Computed values

We ran GGA-PBE on a S-for-N substitution ($\mathrm{S_{N}}$) (site 3 of 4) in Sc$_{4}$In$_{3}$N$_{7}$ (space group C2/m) (substitution level 1/14) and found that its lattice constant a is 10.44 Å, its lattice constant b is 4.653 Å, its lattice constant c is 7.368 Å, its mean distance from the doped site to its 6 nearest neighbours is 2.525 Å and its change in volume per atom is 4.050 %.
When LaAl$_{4}$ (space group I4/mmm) is calculated with GGA-PBE, the lattice constant a is 4.346 Å, the lattice constant c is 11.27 Å, the density is 3.849 g/cm³, the mean distance to the nearest neighbour is 2.758 Å and the shortest distance between two atoms is 2.570 Å. In the lab, LaAl4 (I4/mmm) shows a = 4.43 Å (BaAl4 type) and a density of 4.08 g/cm³ (tetragonal, X-ray density).
We ran LDA on Mg2CdO3 (space group P-3m1) and found that its lattice constant a is 3.047 Å, its lattice constant c is 7.621 Å, its density is 5.665 g/cm³, its mean distance to the nearest neighbour is 2.133 Å and its shortest distance between two atoms is 2.093 Å.
We ran GGA-PBEsol on a Ge-for-Ga substitution ($\mathrm{Ge_{Ga}}$) in Ga-jadeite (NaGaSi$_{2}$O$_{6}$) (substitution level 1/4) and found that its lattice constant a is 9.673 Å, its lattice constant b is 8.773 Å, its lattice constant c is 5.319 Å, its mean distance from the doped site to its 6 nearest neighbours is 2.083 Å and its change in volume per atom is 1.656 %.
We ran GGA-PBE on CaBe$_{2}$Ge$_{2}$ (space group P4/nmm) and found that its lattice constant a is 4.042 Å and its lattice constant c is 9.890 Å. Measurements on it find a = 4.02, c = 9.92 Å (CaBe2Ge2 type, X-ray diffraction).
When ordered Hf$_{0.5}$Zr$_{0.5}$Se$_{2}$ (space group P-3m1) is calculated with PBE+D3(BJ), the lattice constant a is 3.734 Å and the lattice constant c is 12.10 Å.
When Ga$_{2}$AlAs$_{3}$ (space group P2$_{1}$) is calculated with r²SCAN, the lattice constant a is 4.001 Å, the lattice constant b is 6.588 Å and the lattice constant c is 10.57 Å.
We ran GGA-PBE on Pt substituting for Ru in LiBa3Ru2O9 (space group P63/mmc) (1 in 4) (remark: not the ground state) and found that its lattice constant a is 5.829 Å, its lattice constant c is 14.38 Å, its mean distance from the doped site to its 6 nearest neighbours is 2.008 Å and its change in volume per atom is 0.431 %.